Simulation summary

crystal  symmetry  theory  result
YVO4  I41/amd  r²SCAN+rVV10  formation energy -3.33 eV/atom
(110)-oriented SnGa2Te surface  I-42d  r²SCAN  ionisation energy 4.64 eV